Relaxed structures from a DFT study of Co substituting for Ti at the coincidence interface of C54 TiSi2(001) with Ti-terminated TiN(111)

They can include metastable forms and reference structures, such as a clean host or a free molecule. Learned potentials proposed many of the starting structures, and made any amorphous part.

A periodic cell (CoN57Si84Ti117, net moment 4 μB), relaxed in r2SCAN with the first 59 atoms held:
259
Lattice="11.873 4.1324 0 2.3153 12.3972 0 -0.4881 -0.3071 22.7451" pbc="T T T"
N 1.489 0.721 18.71
N 5.993 2.881 18.668
N 3.136 3.07 18.7
N 7.623 5.269 18.695
N 4.684 5.479 18.718
N 9.222 7.666 18.739
N 3.45 8.088 18.72
N 10.833 10.036 18.676
N 7.937 10.29 18.726
N 2.166 10.709 18.737
N 12.441 12.46 18.709
N 9.554 12.662 18.678
N 6.671 12.865 18.701
N 11.152 15.067 18.676
N 10.489 5.062 18.759
N 1.853 5.725 18.753
N 12.097 7.457 18.769
N 6.315 7.886 18.763
N 5.061 10.464 18.775
Ti 6.109 4.567 19.762
Ti 10.93 11.698 19.77
Ti 0.026 -0.016 19.913
Ti 4.564 2.109 19.883
Ti 1.655 2.391 19.912
Ti 8.968 4.285 19.94
Ti 7.717 6.919 19.888
Ti 4.81 7.104 19.927
Ti 12.232 9.164 19.925
Ti 9.324 9.356 19.869
Ti 3.497 9.743 19.923
Ti 8.077 11.992 19.931
Ti 5.141 12.143 19.874
Ti 12.467 14.15 19.894
Ti 9.672 14.332 19.906
Ti 3.227 4.673 19.955
Ti 10.572 6.721 20.025
Ti 1.941 7.447 19.95
Ti 6.492 9.552 20.028
Si 1.203 1.204 22.134
Si 3.486 2.709 22.093
Si 8.522 5.519 22.101
Si 6.182 6.657 22.086
Si 1.659 9.376 22.079
Si 10.833 9.557 22.088
Si 8.543 10.79 22.101
Si 3.856 11.013 22.117
Si 8.488 13.602 22.071
Si 10.798 15.091 22.109
Si 3.765 5.577 22.229
Si 1.316 6.602 22.236
Ti 6.071 3.892 22.257
Ti 1.279 3.96 22.319
Ti 10.782 3.991 22.339
Ti 3.899 8.213 22.34
Ti 8.494 8.15 22.325
Ti 6.212 12.269 22.303
Ti 10.915 12.4 22.256
Si 10.831 6.714 22.496
Si 6.184 9.599 22.482
Ti 5.441 2.272 1.53
Ti 12.579 14.671 1.544
Si 3.103 3.69 1.631
Si 7.883 3.672 1.594
Si 5.387 5.015 1.614
Ti 7.825 6.399 1.621
Si 3.054 9.127 1.644
Ti 10.206 10.538 1.605
Si 3.086 11.918 1.625
Si 7.87 11.89 1.647
Si 12.63 11.932 1.607
Si 5.369 13.289 1.603
Si 10.135 13.278 1.596
Ti 0.729 2.252 1.724
Si 10.152 5.045 1.7
Ti 3.073 6.405 1.689
Si 5.504 7.786 1.7
Si 10.196 7.794 1.728
Si 7.826 9.138 1.718
Si 12.526 9.144 1.699
Ti 5.413 10.56 1.704
Si 5.536 3.655 3.743
Si 10.277 11.953 3.748
Si 7.778 13.299 3.727
Si 0.702 0.854 3.83
Ti 3.11 2.28 3.765
Si 0.769 3.675 3.815
Si 10.297 3.657 3.782
Si 3.073 5.013 3.805
Si 7.823 4.994 3.79
Ti 5.488 6.383 3.801
Ti 10.238 6.399 3.846
Si 3.129 7.807 3.798
Si 7.894 7.776 3.814
Si 5.45 9.147 3.805
Si 10.208 9.172 3.799
Ti 3.083 10.545 3.788
Ti 7.856 10.548 3.802
Ti 12.608 10.564 3.798
Si 5.49 11.965 3.797
Si 12.544 13.3 3.762
Ti 10.196 14.676 3.758
Si 4.381 1.642 5.863
Si 1.909 2.94 5.934
Si 6.669 2.985 5.923
Ti 4.316 4.36 5.921
Ti 9.082 4.359 5.95
Si 1.968 5.75 5.938
Si 6.742 5.726 5.948
Si 4.269 7.109 5.906
Ti 1.921 8.5 5.931
Ti 6.676 8.47 5.924
Ti 11.433 8.492 5.922
Si 4.321 9.884 5.904
Si 9.082 9.854 5.908
Si 6.635 11.228 5.894
Si 11.381 11.228 5.928
Ti 4.284 12.622 5.948
Ti 9.038 12.637 5.855
Si 11.455 14.033 5.911
Si 11.501 5.733 5.978
Si 9.01 7.084 5.971
Si 13.738 15.36 5.967
Si 4.318 2.98 8.05
Si 4.381 5.795 8.039
Ti 4.372 8.498 8.022
Si 6.753 9.9 8.003
Si 9.109 11.24 7.95
Ti 6.661 12.647 7.964
Si 9.118 13.992 8
Si 2.012 1.6 8.121
Ti 1.974 4.332 8.06
Si 9.139 5.747 8.114
Si 1.889 7.104 8.118
Si 6.651 7.076 8.087
Si 11.398 7.134 8.057
Ti 9.096 8.514 8.116
Si 2.032 9.854 8.109
Si 11.547 9.892 8.053
Si 4.28 11.204 8.066
Ti 11.453 12.64 8.078
Si 11.371 15.361 8.107
Ti 11.504 4.35 8.176
Ti 6.66 4.367 8.165
Co 3.195 6.485 9.89
Si 7.944 11.938 9.896
Ti 5.634 2.305 10.097
Ti 5.574 10.58 10.117
Ti 10.273 10.564 10.129
Ti 0.661 2.421 10.153
Ti 7.892 6.339 10.196
Si 5.758 8 10.218
Ti 12.714 14.84 10.183
Si 3.11 3.251 10.31
Si 7.915 3.63 10.322
Si 1.292 5.234 10.301
Si 5.129 5.251 10.316
Si 3.216 8.783 10.274
Si 5.789 13.205 10.347
Si 10.175 13.196 10.33
Si 10.28 5.104 10.383
Si 10.212 7.949 10.36
Si 7.938 9.263 10.375
Si 3.399 11.927 10.35
Si 12.434 12.2 10.363
Ti 3.222 4.791 12.416
Ti 4.812 7.109 12.42
Ti 1.962 7.358 12.416
Ti 8.062 11.931 12.387
Ti 4.438 2.151 12.515
Ti 8.998 4.338 12.531
Ti 6.167 4.519 12.502
Ti 10.578 6.673 12.512
Ti 12.111 9.064 12.507
Ti 6.43 9.498 12.529
Ti 3.548 9.846 12.5
Ti 9.677 14.382 12.5
Ti -0.084 0.016 12.552
Ti 1.634 2.369 12.585
Ti 7.707 6.963 12.642
Ti 9.329 9.316 12.587
Ti 10.941 11.731 12.562
Ti 5.136 12.13 12.552
Ti 12.545 14.071 12.619
N 2.98 1.408 13.731
N 0.106 1.652 13.747
N 7.498 3.605 13.738
N 4.591 3.832 13.659
N 1.715 4.052 13.671
N 6.192 6.207 13.693
N 3.32 6.429 13.652
N 10.687 8.349 13.748
N 4.921 8.801 13.673
N 2.081 9.018 13.685
N 12.336 10.764 13.666
N 9.424 11.001 13.705
N 6.56 11.2 13.685
N 3.646 11.454 13.742
N 11.032 13.393 13.735
N 8.165 13.6 13.673
N 9.089 6.001 13.758
N 7.817 8.615 13.769
N 12.663 15.768 13.754
Ti 5.97 2.884 14.902
Ti 3.095 3.099 14.935
Ti 4.711 5.486 14.892
Ti 1.823 5.694 14.901
Ti 3.436 8.093 14.907
Ti 10.833 10.053 14.93
Ti 7.927 10.276 14.941
Ti 5.049 10.476 14.929
Ti 12.445 12.427 14.937
Ti 9.545 12.661 14.914
Ti 6.67 12.872 14.912
Ti 1.482 0.692 14.959
Ti 10.469 5.054 14.962
Ti 7.581 5.267 14.951
Ti 12.087 7.446 14.95
Ti 9.211 7.674 14.979
Ti 6.305 7.879 14.959
Ti 2.186 10.699 14.955
Ti 11.163 15.055 14.954
N -0.017 -0.02 16.236
N 4.479 2.147 16.19
N 1.603 2.376 16.225
N 8.981 4.335 16.223
N 6.081 4.548 16.192
N 3.208 4.766 16.195
N 10.601 6.716 16.239
N 7.706 6.939 16.233
N 4.815 7.153 16.209
N 1.953 7.367 16.201
N 12.215 9.114 16.213
N 9.321 9.327 16.226
N 6.436 9.54 16.228
N 3.566 9.752 16.219
N 10.936 11.719 16.199
N 8.048 11.938 16.205
N 5.181 12.146 16.216
N 12.559 14.112 16.216
N 9.662 14.328 16.194
Ti 2.982 1.428 17.488
Ti 0.113 1.657 17.53
Ti 7.485 3.607 17.462
Ti 4.589 3.827 17.461
Ti 1.723 4.046 17.513
Ti 9.102 5.996 17.518
Ti 6.198 6.221 17.478
Ti 3.333 6.424 17.491
Ti 10.723 8.381 17.509
Ti 7.812 8.6 17.527
Ti 4.946 8.827 17.527
Ti 2.057 9.04 17.492
Ti 12.336 10.776 17.474
Ti 9.435 10.982 17.464
Ti 6.558 11.204 17.509
Ti 3.68 11.431 17.497
Ti 11.059 13.392 17.469
Ti 8.181 13.604 17.468
Ti 12.681 15.786 17.516

A periodic cell (CoN57Si84Ti117, net moment 3.7 μB), relaxed in r2SCAN with the first 59 atoms held:
259
Lattice="11.873 4.1324 0 2.3153 12.3972 0 -0.4881 -0.3071 22.7451" pbc="T T T"
N 1.489 0.721 18.71
N 5.993 2.881 18.668
N 3.136 3.07 18.7
N 7.623 5.269 18.695
N 4.684 5.479 18.718
N 9.222 7.666 18.739
N 3.45 8.088 18.72
N 10.833 10.036 18.676
N 7.937 10.29 18.726
N 2.166 10.709 18.737
N 12.441 12.46 18.709
N 9.554 12.662 18.678
N 6.671 12.865 18.701
N 11.152 15.067 18.676
N 10.489 5.062 18.759
N 1.853 5.725 18.753
N 12.097 7.457 18.769
N 6.315 7.886 18.763
N 5.061 10.464 18.775
Ti 6.109 4.567 19.762
Ti 10.93 11.698 19.77
Ti 0.026 -0.016 19.913
Ti 4.564 2.109 19.883
Ti 1.655 2.391 19.912
Ti 8.968 4.285 19.94
Ti 7.717 6.919 19.888
Ti 4.81 7.104 19.927
Ti 12.232 9.164 19.925
Ti 9.324 9.356 19.869
Ti 3.497 9.743 19.923
Ti 8.077 11.992 19.931
Ti 5.141 12.143 19.874
Ti 12.467 14.15 19.894
Ti 9.672 14.332 19.906
Ti 3.227 4.673 19.955
Ti 10.572 6.721 20.025
Ti 1.941 7.447 19.95
Ti 6.492 9.552 20.028
Si 1.203 1.204 22.134
Si 3.486 2.709 22.093
Si 8.522 5.519 22.101
Si 6.182 6.657 22.086
Si 1.659 9.376 22.079
Si 10.833 9.557 22.088
Si 8.543 10.79 22.101
Si 3.856 11.013 22.117
Si 8.488 13.602 22.071
Si 10.798 15.091 22.109
Si 3.765 5.577 22.229
Si 1.316 6.602 22.236
Ti 6.071 3.892 22.257
Ti 1.279 3.96 22.319
Ti 10.782 3.991 22.339
Ti 3.899 8.213 22.34
Ti 8.494 8.15 22.325
Ti 6.212 12.269 22.303
Ti 10.915 12.4 22.256
Si 10.831 6.714 22.496
Si 6.184 9.599 22.482
Ti 5.416 2.226 1.53
Ti 12.556 14.629 1.532
Si 3.074 3.636 1.627
Si 7.857 3.625 1.597
Si 5.361 4.972 1.613
Ti 7.798 6.352 1.619
Si 3.027 9.074 1.636
Ti 10.178 10.489 1.603
Si 7.844 11.839 1.647
Si 3.063 11.87 1.621
Si 12.605 11.889 1.598
Si 5.347 13.239 1.599
Si 10.109 13.233 1.589
Ti 0.703 2.199 1.719
Si 10.126 4.999 1.692
Ti 3.044 6.355 1.681
Si 5.481 7.735 1.703
Si 10.166 7.744 1.728
Si 7.796 9.086 1.715
Si 12.496 9.092 1.685
Ti 5.387 10.507 1.703
Si 5.496 3.595 3.748
Si 10.237 11.895 3.742
Si 7.746 13.238 3.727
Si 12.498 13.244 3.734
Si 0.663 0.79 3.816
Ti 3.074 2.216 3.759
Si 0.733 3.616 3.802
Si 10.252 3.595 3.767
Si 3.05 4.949 3.787
Si 7.776 4.936 3.786
Ti 5.45 6.322 3.807
Ti 10.198 6.335 3.841
Si 3.102 7.737 3.792
Si 7.853 7.72 3.816
Si 5.412 9.081 3.808
Si 10.171 9.109 3.8
Ti 3.053 10.481 3.775
Ti 7.823 10.488 3.801
Ti 12.566 10.507 3.767
Si 5.461 11.901 3.794
Ti 10.155 14.617 3.759
Si 4.336 1.552 5.865
Si 1.853 2.82 5.921
Si 6.607 2.894 5.925
Ti 4.253 4.27 5.93
Ti 9.024 4.258 5.931
Si 1.887 5.615 5.871
Si 4.212 7.014 5.922
Ti 1.859 8.42 5.883
Ti 6.612 8.37 5.936
Ti 11.385 8.373 5.924
Si 9.03 9.749 5.905
Si 4.266 9.792 5.909
Si 6.583 11.135 5.891
Si 11.348 11.145 5.903
Ti 4.228 12.513 5.928
Ti 8.996 12.546 5.858
Si 11.403 13.936 5.914
Si 13.684 15.264 5.928
Si 6.687 5.629 5.957
Si 11.445 5.641 5.966
Si 8.946 6.975 5.966
Si 1.879 7.001 7.901
Ti 1.864 4.183 8.023
Si 6.692 9.807 8.009
Si 11.448 9.754 7.993
Si 9.071 11.123 7.957
Ti 6.646 12.55 7.968
Si 9.097 13.891 7.996
Si 2.022 1.438 8.101
Si 4.21 2.858 8.065
Ti 11.437 4.242 8.105
Si 9.093 5.644 8.104
Si 4.205 5.684 8.099
Si 6.541 6.98 8.099
Si 11.3 6.977 8.133
Ti 4.284 8.407 8.052
Ti 9.015 8.396 8.094
Si 1.968 9.781 8.058
Si 4.221 11.113 8.077
Ti 11.422 12.525 8.102
Si 11.335 15.259 8.098
Ti 6.591 4.261 8.179
Co 0.707 1.958 9.836
Si 7.953 11.868 9.89
Ti 5.626 2.218 10.084
Ti 2.446 6.038 10.082
Ti 10.373 10.434 10.131
Ti 5.545 10.548 10.127
Ti 7.754 6.148 10.173
Ti 12.741 14.84 10.168
Si 2.973 3.294 10.293
Si 7.917 3.502 10.322
Si 0.582 4.121 10.328
Si 10.357 5.094 10.339
Si 5.772 7.964 10.254
Si 3.396 12.021 10.304
Si 4.969 5.113 10.363
Si 9.763 7.853 10.4
Si 3.238 8.601 10.389
Si 7.882 9.365 10.386
Si 5.854 13.13 10.363
Si 10.137 13.074 10.389
Si 12.486 12.199 10.468
Ti 8.067 11.958 12.384
Ti -0.078 0.021 12.538
Ti 4.413 2.162 12.489
Ti 1.586 2.405 12.468
Ti 9.005 4.345 12.497
Ti 6.18 4.525 12.506
Ti 3.243 4.781 12.478
Ti 10.593 6.725 12.46
Ti 4.815 7.112 12.451
Ti 1.984 7.428 12.536
Ti 3.553 9.853 12.524
Ti 9.675 14.379 12.515
Ti 7.731 6.995 12.598
Ti 12.2 9.201 12.574
Ti 9.338 9.342 12.605
Ti 6.429 9.522 12.557
Ti 10.942 11.76 12.6
Ti 5.129 12.143 12.557
Ti 12.546 14.092 12.633
N 2.954 1.442 13.702
N 0.11 1.677 13.696
N 7.506 3.617 13.734
N 4.607 3.834 13.674
N 1.721 4.054 13.676
N 9.111 6.024 13.72
N 6.216 6.221 13.687
N 3.333 6.443 13.711
N 10.724 8.392 13.716
N 4.928 8.812 13.691
N 2.089 9.063 13.736
N 12.346 10.826 13.737
N 9.422 11.025 13.719
N 6.558 11.221 13.686
N 3.648 11.471 13.744
N 8.158 13.615 13.676
N 12.67 15.797 13.748
N 7.827 8.633 13.767
N 11.037 13.417 13.756
Ti 1.482 0.72 14.936
Ti 5.972 2.894 14.902
Ti 3.089 3.108 14.922
Ti 10.483 5.079 14.938
Ti 7.598 5.286 14.931
Ti 4.727 5.497 14.909
Ti 1.839 5.713 14.936
Ti 12.092 7.465 14.935
Ti 3.455 8.114 14.948
Ti 7.929 10.295 14.946
Ti 5.048 10.493 14.943
Ti 9.545 12.675 14.926
Ti 6.664 12.884 14.903
Ti 9.228 7.693 14.968
Ti 6.32 7.888 14.959
Ti 10.836 10.066 14.953
Ti 2.189 10.726 14.965
Ti 12.448 12.454 14.971
Ti 11.169 15.079 14.957
N -0.016 0.001 16.233
N 4.478 2.156 16.185
N 1.603 2.386 16.217
N 8.988 4.351 16.216
N 6.097 4.556 16.189
N 3.218 4.769 16.203
N 10.605 6.729 16.23
N 7.719 6.948 16.223
N 4.827 7.16 16.218
N 1.959 7.38 16.224
N 12.218 9.119 16.222
N 9.323 9.334 16.229
N 6.439 9.547 16.229
N 3.568 9.769 16.233
N 10.934 11.733 16.213
N 8.042 11.951 16.206
N 5.178 12.162 16.212
N 12.561 14.134 16.231
N 9.666 14.341 16.197
Ti 2.982 1.431 17.484
Ti 0.113 1.662 17.523
Ti 7.488 3.613 17.462
Ti 4.592 3.829 17.463
Ti 1.724 4.048 17.513
Ti 9.105 6.001 17.511
Ti 6.205 6.225 17.478
Ti 3.337 6.427 17.501
Ti 10.725 8.382 17.511
Ti 7.816 8.603 17.525
Ti 4.951 8.832 17.534
Ti 2.059 9.048 17.503
Ti 12.336 10.78 17.483
Ti 9.434 10.987 17.468
Ti 6.558 11.208 17.509
Ti 3.681 11.44 17.495
Ti 11.057 13.401 17.475
Ti 8.18 13.608 17.468
Ti 12.682 15.796 17.516

A periodic cell (CoN57Si84Ti117, net moment 4.2 μB), relaxed in r2SCAN with the first 59 atoms held:
259
Lattice="11.873 4.1324 0 2.3153 12.3972 0 -0.4881 -0.3071 22.7451" pbc="T T T"
N 1.489 0.721 18.71
N 5.993 2.881 18.668
N 3.136 3.07 18.7
N 7.623 5.269 18.695
N 4.684 5.479 18.718
N 9.222 7.666 18.739
N 3.45 8.088 18.72
N 10.833 10.036 18.676
N 7.937 10.29 18.726
N 2.166 10.709 18.737
N 12.441 12.46 18.709
N 9.554 12.662 18.678
N 6.671 12.865 18.701
N 11.152 15.067 18.676
N 10.489 5.062 18.759
N 1.853 5.725 18.753
N 12.097 7.457 18.769
N 6.315 7.886 18.763
N 5.061 10.464 18.775
Ti 6.109 4.567 19.762
Ti 10.93 11.698 19.77
Ti 0.026 -0.016 19.913
Ti 4.564 2.109 19.883
Ti 1.655 2.391 19.912
Ti 8.968 4.285 19.94
Ti 7.717 6.919 19.888
Ti 4.81 7.104 19.927
Ti 12.232 9.164 19.925
Ti 9.324 9.356 19.869
Ti 3.497 9.743 19.923
Ti 8.077 11.992 19.931
Ti 5.141 12.143 19.874
Ti 12.467 14.15 19.894
Ti 9.672 14.332 19.906
Ti 3.227 4.673 19.955
Ti 10.572 6.721 20.025
Ti 1.941 7.447 19.95
Ti 6.492 9.552 20.028
Si 1.203 1.204 22.134
Si 3.486 2.709 22.093
Si 8.522 5.519 22.101
Si 6.182 6.657 22.086
Si 1.659 9.376 22.079
Si 10.833 9.557 22.088
Si 8.543 10.79 22.101
Si 3.856 11.013 22.117
Si 8.488 13.602 22.071
Si 10.798 15.091 22.109
Si 3.765 5.577 22.229
Si 1.316 6.602 22.236
Ti 6.071 3.892 22.257
Ti 1.279 3.96 22.319
Ti 10.782 3.991 22.339
Ti 3.899 8.213 22.34
Ti 8.494 8.15 22.325
Ti 6.212 12.269 22.303
Ti 10.915 12.4 22.256
Si 10.831 6.714 22.496
Si 6.184 9.599 22.482
Ti 5.396 2.234 1.536
Ti 12.535 14.642 1.54
Si 3.054 3.649 1.633
Si 7.836 3.638 1.605
Si 5.339 4.977 1.607
Ti 7.776 6.365 1.624
Si 3.01 9.09 1.636
Ti 10.157 10.503 1.607
Si 3.044 11.879 1.631
Si 12.584 11.903 1.607
Si 5.324 13.248 1.597
Si 10.088 13.248 1.588
Ti 0.685 2.207 1.72
Si 10.101 5.011 1.688
Ti 3.024 6.368 1.681
Si 5.454 7.749 1.714
Si 10.152 7.758 1.73
Si 7.782 9.1 1.72
Si 12.474 9.107 1.677
Ti 5.37 10.52 1.706
Si 7.82 11.853 1.664
Si 5.434 3.61 3.749
Si 7.676 13.252 3.75
Si 12.426 13.262 3.746
Si 0.597 0.81 3.824
Ti 3.011 2.232 3.761
Si 0.658 3.631 3.794
Si 10.183 3.617 3.778
Si 2.974 4.973 3.785
Si 7.708 4.954 3.794
Ti 5.379 6.336 3.801
Ti 10.128 6.356 3.84
Si 7.777 7.736 3.827
Si 3.022 7.756 3.794
Si 5.343 9.097 3.81
Si 10.077 9.135 3.801
Ti 2.976 10.498 3.788
Ti 7.739 10.507 3.82
Ti 12.487 10.525 3.774
Si 5.395 11.921 3.809
Si 10.151 11.918 3.755
Ti 10.087 14.634 3.767
Si 4.243 1.58 5.899
Si 1.776 2.877 5.883
Si 6.528 2.913 5.936
Ti 4.186 4.293 5.91
Si 1.812 5.686 5.883
Si 4.135 7.034 5.896
Ti 11.288 8.415 5.896
Ti 1.779 8.451 5.9
Si 4.189 9.812 5.909
Si 6.487 11.163 5.936
Si 11.241 11.19 5.892
Ti 4.157 12.548 5.949
Ti 8.893 12.561 5.897
Si 11.323 13.964 5.925
Si 13.597 15.312 5.95
Ti 8.943 4.285 5.95
Si 6.604 5.679 5.964
Si 11.36 5.659 5.969
Si 8.874 7.013 5.959
Ti 6.531 8.415 5.951
Si 8.945 9.825 5.952
Ti 1.803 4.276 7.974
Si 4.167 5.708 8.047
Si 1.699 7.029 7.982
Si 11.218 7.064 8.041
Ti 4.093 8.417 8.013
Si 11.234 9.816 7.977
Ti 6.485 12.595 8.029
Si 8.929 13.924 8.036
Si 1.831 1.548 8.067
Si 4.133 2.925 8.074
Si 8.968 5.673 8.121
Si 6.424 7.058 8.123
Ti 8.873 8.415 8.097
Si 1.818 9.83 8.082
Si 6.566 9.826 8.112
Si 4.088 11.107 8.057
Si 8.788 11.18 8.071
Ti 11.229 12.542 8.099
Si 11.189 15.287 8.105
Ti 6.51 4.303 8.166
Ti 11.363 4.275 8.177
Si 12.393 9.051 9.929
Co 5.301 10.436 9.922
Ti 0.521 2.226 10.122
Ti 5.457 2.194 10.12
Ti 2.828 6.304 10.096
Ti 10.086 10.461 10.136
Ti 7.645 6.23 10.185
Si 5.296 8.086 10.237
Si 2.762 8.896 10.218
Si 7.267 11.731 10.226
Ti 12.444 14.697 10.195
Si 3.045 1.176 10.288
Si 2.803 3.615 10.321
Si 7.758 3.556 10.344
Si 10.075 7.814 10.327
Si 7.848 8.94 10.342
Si 3.326 11.693 10.31
Si 10.129 5.009 10.358
Si 5.07 5.114 10.36
Si 12.383 11.902 10.363
Si 9.99 13.063 10.354
Ti 12.203 9.123 12.399
Ti 6.437 9.549 12.439
Ti 3.61 9.84 12.432
Ti 5.191 12.121 12.441
Ti -0.057 0.012 12.515
Ti 1.668 2.377 12.54
Ti 8.989 4.321 12.531
Ti 6.192 4.517 12.542
Ti 3.296 4.789 12.527
Ti 10.605 6.663 12.504
Ti 4.866 7.082 12.491
Ti 1.987 7.426 12.524
Ti 8.173 11.983 12.502
Ti 9.709 14.381 12.498
Ti 4.464 2.159 12.56
Ti 7.747 6.976 12.625
Ti 9.35 9.311 12.574
Ti 10.957 11.746 12.56
Ti 12.583 14.096 12.645
N 6.601 11.219 13.649
N 2.996 1.395 13.716
N 0.135 1.655 13.717
N 4.634 3.824 13.713
N 1.738 4.057 13.668
N 9.116 6 13.742
N 6.242 6.21 13.724
N 3.351 6.445 13.716
N 10.741 8.374 13.698
N 7.826 8.637 13.739
N 4.967 8.815 13.66
N 2.128 9.056 13.717
N 12.357 10.778 13.684
N 9.471 10.987 13.723
N 3.688 11.454 13.7
N 11.072 13.404 13.746
N 8.192 13.624 13.707
N 12.692 15.784 13.747
N 7.515 3.602 13.761
Ti 1.504 0.704 14.925
Ti 5.992 2.876 14.932
Ti 3.115 3.096 14.941
Ti 4.738 5.49 14.937
Ti 1.853 5.703 14.91
Ti 12.111 7.453 14.918
Ti 6.34 7.895 14.942
Ti 3.477 8.11 14.924
Ti 10.856 10.056 14.918
Ti 7.949 10.281 14.928
Ti 5.09 10.49 14.897
Ti 2.217 10.705 14.944
Ti 9.575 12.67 14.933
Ti 6.684 12.866 14.912
Ti 10.491 5.057 14.955
Ti 7.615 5.281 14.957
Ti 9.232 7.678 14.962
Ti 12.471 12.44 14.953
Ti 11.191 15.061 14.964
N 0.001 -0.013 16.227
N 4.489 2.145 16.2
N 1.609 2.373 16.215
N 9.001 4.342 16.226
N 6.103 4.552 16.208
N 3.222 4.767 16.207
N 10.616 6.724 16.224
N 7.728 6.948 16.23
N 4.84 7.162 16.219
N 1.974 7.375 16.209
N 12.228 9.111 16.208
N 9.339 9.329 16.216
N 6.45 9.549 16.22
N 3.59 9.767 16.215
N 10.955 11.718 16.204
N 8.061 11.94 16.206
N 5.191 12.147 16.205
N 12.583 14.122 16.22
N 9.683 14.329 16.209
Ti 2.987 1.426 17.483
Ti 0.119 1.659 17.523
Ti 7.496 3.61 17.468
Ti 4.593 3.827 17.472
Ti 1.727 4.044 17.51
Ti 9.112 6 17.517
Ti 6.211 6.228 17.483
Ti 3.338 6.427 17.501
Ti 10.728 8.38 17.505
Ti 7.821 8.602 17.519
Ti 4.955 8.831 17.525
Ti 2.064 9.044 17.497
Ti 12.342 10.775 17.475
Ti 9.442 10.981 17.465
Ti 6.564 11.204 17.509
Ti 3.688 11.435 17.489
Ti 11.068 13.394 17.471
Ti 8.186 13.604 17.474
Ti 12.69 15.79 17.516
